| Crystal | Symmetry | Case | Method | Remark | Result |
|---|---|---|---|---|---|
| clean (100)-oriented TiN surface | - | N atom (in C4H10N; bonded to H and C, and to Ti of the surface) of the adsorbed product of the step SiH2(NHtBu)2 → SiH2(NHtBu)* + NHtBu*, surface coverage 0.86 nm⁻² | r²SCAN ΔSCF on r²SCAN+rVV10 geometries | its lab check passed, but had no case like this; the program warned about the relaxation's electronic state; the product may have lower forms; the hole is probably overscreened in this small cell | core-level N 1s binding energy (from the Fermi level, calibrated to one measured line) 397.70 eV; core-level N 1s binding-energy shift (relative to the substrate's own line) 0.48 eV; final-state (screening) part of the N 1s shift (relative to the substrate's own line) 1.07 eV |
| reaction Rh(cod)(Cp)* → Rh(cod)* + (Cp)* on Rh(211) | - | cod: 1,5-cyclooctadiene | rev-vdW-DF2 | this method missed its lab check; an adsorbate's ring lies on the surface, and has nearly left its metal | activation barrier from the adsorbed reactant 0.24 eV |
| bare AlN(10-10) | - | ordered monolayer of the phosphonic acid C11H26NO3P (R-PO(OH)2 → RPO3H* + H*, R = 11-aminoundecyl, H* on a surface anion), 4.32 molecules per nm², 2 per cell | rev-vdW-DF2 | protons moved, so the layer isn't quite the equation's product; the molecules pull a cation off the surface, and may etch it | number of gauche bonds in the tails 0 per cell; mean number of bonds to the surface 3 per molecule; mean bond length from the molecule's O to the surface's Al 1.83 Å |
| cleavage of one Mo–(CH$_3$)$_3$CN bond in adsorbed Mo((CH$_3$)$_3$CN)2(N(CH$_3$)$_2$)2 to give Mo((CH$_3$)$_3$CN)(N(CH$_3$)$_2$)2* + (CH$_3$)$_3$CN* on the Mo(321) slab precovered by 5.4 CO species per nm² | - | slab cell with a surface area of 1.67 nm² | optB88-vdW//rev-vdW-DF2 | the same calculation in rev-vdW-DF2 missed its lab check on clean surfaces' barriers; the barrier may be far too high, as the path may not begin at the reactant's lowest pose; the layer rearranges into a higher form than its reference, and a lower one may exist | activation barrier from the adsorbed reactant 0.67 eV; energy of the transition state relative to the gas-phase reactant -2.85 eV |
| Cu$_3$Sn | #59 | D0a, axes ordered b < c < a, shear system (010)[100] with the remaining five stress components relaxed | DFT-r2SCAN | - | strain energy (at 19.2% shear strain) 68.8 meV/atom; strain energy (at 21% shear strain) 77.2 meV/atom |
| β-Si3N4(0001) with 6.0 NH2 and 6.0 NH per nm² | - | N atom (in C4H13N2Si; bonded to 2 C and Si) of the adsorbed product of the step N-SiH2(NEt2)* + NH2 → N-SiH(NH2)(NEt2)* + H (earlier: SiH2(NEt2)2 binds at N-H and loses NEt2 as HNEt2), coverage 0.67 per nm² | r²SCAN+rVV10 | the product may have lower forms | bond length N-C 1.46 Å; bond length N-Si 1.72 Å; height above the adsorbate-free surface's top heavy atom 2.5 Å |
| Al-site-doped AlN (P63mc, [Sc]/([Sc]+[Al]) = 2.78%, N_Sc = 1.3×10²¹ cm⁻³) | - | periodically doped with neutral impurities, r2SCAN cell parameters from before doping | DFT-r2SCAN | not checked against measurements | mean linear lattice strain if the cell were freed 0.330 %; lattice strain along c if the cell were freed 0.185 %; lattice strain perpendicular to c if the cell were freed 0.403 %; linear lattice strain per dopant density 2.47 Å³; calculated change in the band gap from the dopants' lattice strain alone -0.102 eV |
| HF-induced splitting of Al(OH)$_2$(H$_2$O)-NH$_2$ (AlN model cluster) at its Al–N bond under aqueous conditions | - | plus 3 explicit H2O, etchant conc. 1 M, route beginning with attachment of the incoming group to the metal | ωB97M-V/SMD//B3LYP-D4 | this method missed its lab check; the metal has fewer neighbors than in many solids, so may react far more easily than its film; the metal may hold too few waters; ωB97M-V's barriers on metals are below measured ones | gas-phase electronic part of the Gibbs energy barrier at 25 °C 18.0 kJ/mol; continuum solvation part of the Gibbs energy barrier at 25 °C 31.2 kJ/mol; zero-point part of the Gibbs energy barrier at 25 °C -11.8 kJ/mol; thermal enthalpy part of the Gibbs energy barrier at 25 °C 2.0 kJ/mol; entropic (-TΔS) part of the Gibbs energy barrier at 25 °C -5.9 kJ/mol |
| polar orthorhombic (Pca21) HfO2 with Sc on 12.5% of the cation sites and compensating vacancies on 3.12% of the O sites | - | clamped to the polar phase's (111) plane at +2% biaxial strain, in its own lowest orientation, one quasi-random Hf28Sc4O62 cell | DFT-PBEsol | not checked against measurements | shortest edge of the pseudocubic cell 5.058 Å; middle edge of the pseudocubic cell 5.092 Å; longest edge of the pseudocubic cell 5.241 Å |
| Si diffusion along the [1-210] symmetric tilt boundary with a (10-13) boundary plane in hcp Ru | - | - | RPBE | the same calculation in r2SCAN missed its lab check | migration barrier of the pair of substitutional Si and a vacancy on Ru sites (along [1-210]) 1.20 eV; migration barrier of the pair of substitutional Si and a vacancy on Ru sites (along [30-3-2]) 2.49 eV; migration barrier of the Si interstitial or interstitialcy (along [1-210]) 2.62 eV; migration barrier of the Si interstitial or interstitialcy (along [30-3-2]) 3.63 eV |
| H transfer from adsorbed CH$_3$CH(CH$_3$)N to the Ni/Si-terminated NiSi(010) surface (unit cell with b < a < c) to give CH$_3$C(CH$_3$)N* and H* | - | - | r²SCAN+rVV10//rev-vdW-DF2 | the same calculation in rev-vdW-DF2 missed its lab check | activation barrier from the adsorbed reactant 1.08 eV |
| amorphous In-Zn mixed oxide with a molar In-to-Zn ratio of 2:1 | - | In atom (bonded to 5 O; 3.82 Å from the defect) at an O vacancy holding two H (charge 0; as two H on metals; the missing O was bonded to 4 In; nearest metals In at 1.7 Å, In at 2.4 Å, In at 2.4 Å, In at 2.8 Å and Zn at 3.7 Å) | DFT-r2SCAN | such values missed their lab check, which had only other elements; a learned potential made the glass; includes a lasting rearrangement of the glass | quadrupole coupling C_Q of ¹¹⁵In -196 MHz; field-gradient asymmetry η 0.44 |
| C diffusion into the Al/Ru-terminated RuAl(110) surface | - | C areal density 1.3 nm⁻², from the energetically preferred site in the top 2.15 Å to that 2.15–4.3 Å below the surface | rev-vdW-DF2 | not checked against measurements | overall barrier (without zero-point energy) 1.68 eV; zero-point correction to the barrier -0.02 eV; rate prefactor (300 °C) 8.5e+12 s⁻¹ |
| Zn-doped Ge (Fd-3m, 6.8×10²⁰ cm⁻³, 1.56 at.% substitutional Zn) | - | periodically repeated neutral dopants, lattice constants fixed at the undoped r2SCAN values, no SOC, L-point conduction band edge | LAK on r²SCAN geometries | the same calculation in HSE06 missed its lab check | calculated change in the band gap (undoped host with as many holes in jellium) 0.007 eV; rise of the absorption edge (undoped host with as many holes in jellium) 0.859 eV; optical effective mass (undoped host with as many holes in jellium) 0.329 m_e; unscreened plasma energy (undoped host with as many holes in jellium) 2.39 eV |
| m-HfO$_2$ | - | tin–zirconium defect pair (Sn$_{\mathrm{Hf}}$–Zr$_{\mathrm{Hf}}$), charge -2, atom: O with 1 Zr at 1.98 Å, 1 Hf at 2.08 Å and 1 Sn at 2.17 Å, 2.0 Å from the defect | PBEsol ΔSCF on r²SCAN geometries | such values missed their lab check | core-level O 1s binding-energy shift (relative to the same site in the perfect crystal) -0.80 eV; core-level O 1s binding-energy shift (relative to the mean over O's sites in the perfect crystal) -1.03 eV |
| γ-InSe (R3m) with P on 2% of the Se sites (3.4×10²⁰ cm⁻³) | - | bulk layered crystal, periodic array of neutral dopants, site beside 3 In (in its layer's lower half, along z), at the undoped r2SCAN+rVV10 lattice, site symmetry 3m, no spin-orbit coupling | LAK on r²SCAN+rVV10 geometries | not checked against measurements; another form is close in energy, and other methods may prefer it | Fermi level below the valence band edge (undoped host with as many holes in jellium) 0.237 eV |